the reaction CH3CC* → CH2CC* + H* on Ru(10-15) by harmonic transition-state theory on rev-vdW-DF2 (remark: this method missed its lab check on barriers) -> log10 kf(200 °C) in s⁻¹ 9.5, log10 kf(300 °C) in s⁻¹ 10.0, log10 kf(400 °C) in s⁻¹ 10.3, log10 of the backward rate constant in site⁻¹ s⁻¹ at 300 °C and unit coverages 7.5
reaction Mo(C6H6)2* + O* → Mo(C6H6)* + cyclo[CH(O)CHCHCHCHCH]* on Mo(110) by harmonic transition-state theory on rev-vdW-DF2 (remark: this method missed its lab check on barriers; the path may rise further; only an estimate, as no saddle converged) -> 200 °C forward rate constant per site at unit coverages, log10(k/s⁻¹) -1.0, 300 °C forward rate constant per site at unit coverages, log10(k/s⁻¹) 1.2, 400 °C forward rate constant per site at unit coverages, log10(k/s⁻¹) 2.8, log10 of the backward rate constant in site⁻¹ s⁻¹ at 300 °C and unit coverages -11.0